sapphire (Al2O3), Sn replacing Al (Sn_Al), charge +1, atom: Al with 6 O at 1.83 to 2.04 Å, 2.8 Å from the defect by r²SCAN => ground-state q_Bader(Al) 2.51 e, Al Bader charge variation ΔQ with respect to the perfect lattice 0.00 e
bare, unpassivated (110) NiAl, surface Al atom (bonded to 6 Ni and 2 Al, and to N of the adsorbate; 0.4 Å above the adsorbate-free surface's top heavy atom) beside intact adsorbed Sn(NMe2)4, surface coverage 1.08 nm⁻² by r2SCAN on r2SCAN+rVV10 geometries (remark: partly dissociated, with a bond stretched by over 18%) => ground-state partial charge on Al from Bader analysis 1.82 e, Bader atomic charge q(Al) in the core-hole final state, hole charge counted 0.53 e
2H-AlN, Ta replacing Al (Ta_Al), charge +2, atom: Al with 4 N at 1.85 to 1.96 Å, 3.1 Å from the defect by r²SCAN => ground-state q_Bader(Al) 2.40 e, Al Bader charge variation ΔQ with respect to the perfect lattice 0.00 e
bare, unpassivated (110) RuAl, surface Al atom (bonded to 6 Ru and 3 Al, and to Cl of the adsorbate; level with the adsorbate-free surface's top heavy atom; one of 2 alike) beside reacted Cl2 (split into 2 × Cl (on Al and Ru)), surface coverage 1.00 nm⁻² by r2SCAN on r2SCAN+rVV10 geometries (remark: other products may be lower) => ground-state partial charge on Al from Bader analysis 1.90 e, Bader atomic charge q(Al) in the core-hole final state, hole charge counted 0.60 e
BAs in F-43m, Al on B's site at the coherent twin boundary on (111), a rotation twin, charge 0 by r2SCAN (VASP) => QTAIM charge of Al in the site adjacent to the fault plane 2.1 e, minimum Al–As separation for the site nearest the fault plane 2.304 angstrom, Al off-site displacement (site nearest the fault plane) 0.01 angstrom, aluminum Bader net charge away from the fault (bulk-like site) 2.1 e, smallest aluminum–arsenic separation well away from the fault 2.302 angstrom, off-site shift Δr(Al) at a site remote from the fault 0.00 angstrom
an extra Al atom in hydrogenated amorphous silicon carbonitride (SiCN:H) with 39% H, charge +1, mean over cells by r²SCAN (remark: the glass is a bond-switching model) => Bader charge of Al at the migration saddle point 1.59 e, net spin moment at the migration saddle point 0 Bohr magnetons, NN distance of Al (migration transition state, TS) 1.73 angstrom, host strain energy at the saddle point of the hop 3.07 eV
clean Al(111) surface, surface Al atom (bonded to 9 Al, and to Hf of the adsorbate; level with the adsorbate-free surface's top heavy atom; one of 3 alike) beside the adsorbed product of the step HfCl4 → HfCl3* + Cl*, surface coverage 0.91 nm⁻² by r2SCAN on r2SCAN+rVV10 geometries (remark: the product may have lower forms) => ground-state partial charge on Al from Bader analysis -0.09 e, Bader atomic charge q(Al) in the core-hole final state, hole charge counted -1.48 e